Computed values

MgSiTeO6 [P-31c]
functional: r2SCAN
Si 3p PDOS per atom integrated over occupied states: 0.8
occupied Si 3p band center relative to the valence band maximum: -4.74 eV
Te 5s PDOS per atom integrated over occupied states: 0.7
occupied Te 5s band center relative to the valence band maximum: -9.54 eV
Te 5p PDOS per atom integrated over occupied states: 1.3
occupied Te 5p band center relative to the valence band maximum: -5.37 eV

Zn6AuNi [C2/m]
functional: r2SCAN
Ni 3d PDOS per atom integrated over occupied states: 9.1
barycentre of the filled part of the Ni 3d band referenced to the Fermi energy: -1.53 eV
Au 5d PDOS per atom integrated over occupied states: 9.8
barycentre of the filled part of the Au 5d band referenced to the Fermi energy: -5.34 eV
Zn 3d PDOS per atom integrated over occupied states: 10
barycentre of the filled part of the Zn 3d band referenced to the Fermi energy: -7.80 eV

Tl3CeSb2Se6 [C2/m]
functional: r2SCAN+rVV10
Tl 6s PDOS per atom integrated over occupied states: 1.9
occupied Tl 6s band center relative to the valence band maximum: -5.34 eV
Tl 6p PDOS per atom integrated over occupied states: 1.0
Ce 5d PDOS per atom integrated over occupied states: 1.8
Ce 4f PDOS per atom integrated over occupied states: 1.2
occupied Ce 4f band center relative to the valence band maximum: -0.21 eV

Co4ZnCu3O12 [Im-3]
functional: r2SCAN+U
Cu 3d PDOS per atom integrated over occupied states: 9.1
barycentre of the filled part of the Cu 3d band referenced to the Fermi energy: -4.20 eV
Zn 3d PDOS per atom integrated over occupied states: 10
barycentre of the filled part of the Zn 3d band referenced to the Fermi energy: -5.54 eV
Co 3d PDOS per atom integrated over occupied states: 7.1
barycentre of the filled part of the Co 3d band referenced to the Fermi energy: -2.85 eV

NbHf4Sc3N8 [R-3m]
functional: r2SCAN
N 2p PDOS per atom integrated over occupied states: 4.2
barycentre of the filled part of the N 2p band referenced to the Fermi energy: -5.31 eV

Pd4SrO8 [R-3m]
functional: r2SCAN
Pd 4d PDOS per atom integrated over occupied states: 8.0
occupied Pd 4d band center relative to the valence band maximum: -4.30 eV
O 2p PDOS per atom integrated over occupied states: 4.9
occupied O 2p band center relative to the valence band maximum: -4.34 eV

VCdO3F [P2_1/m]
functional: r2SCAN
F 2p PDOS per atom integrated over occupied states: 5.7
occupied F 2p band center relative to the valence band maximum: -2.86 eV

ZnCo5Sc12 [Immm]
functional: r2SCAN
Sc 3d PDOS per atom integrated over occupied states: 1.9
barycentre of the filled part of the Sc 3d band referenced to the Fermi energy: -1.39 eV
Co 3d PDOS per atom integrated over occupied states: 8.0
barycentre of the filled part of the Co 3d band referenced to the Fermi energy: -1.77 eV
Zn 3d PDOS per atom integrated over occupied states: 9.9
barycentre of the filled part of the Zn 3d band referenced to the Fermi energy: -6.84 eV

YLiRb2At6 [Fm-3m]
functional: r2SCAN+rVV10
Rb 4p PDOS per atom integrated over occupied states: 6.0
occupied Rb 4p band center relative to the valence band maximum: -10.92 eV
Y 4d PDOS per atom integrated over occupied states: 1.8
occupied Y 4d band center relative to the valence band maximum: -2.26 eV
At 6p PDOS per atom integrated over occupied states: 5.5
occupied At 6p band center relative to the valence band maximum: -1.49 eV

PdAsS [P2_13]
functional: r2SCAN
Pd 4d PDOS per atom integrated over occupied states: 9.0
barycentre of the filled part of the Pd 4d band referenced to the Fermi energy: -3.76 eV
As 4s PDOS per atom integrated over occupied states: 1.8
barycentre of the filled part of the As 4s band referenced to the Fermi energy: -11.14 eV
As 4p PDOS per atom integrated over occupied states: 3.1
barycentre of the filled part of the As 4p band referenced to the Fermi energy: -4.21 eV

InNb2Ta2 [C2/m]
functional: r2SCAN
In 5p PDOS per atom integrated over occupied states: 2.3
barycentre of the filled part of the In 5p band referenced to the Fermi energy: -3.03 eV

Pr4O4Se3 [Amm2]
functional: r2SCAN
Pr 5d PDOS per atom integrated over occupied states: 1.4
occupied Pr 5d band center relative to the valence band maximum: -3.15 eV
O 2p PDOS per atom integrated over occupied states: 4.8
occupied O 2p band center relative to the valence band maximum: -2.91 eV
Se 4p PDOS per atom integrated over occupied states: 4.5
occupied Se 4p band center relative to the valence band maximum: -2.09 eV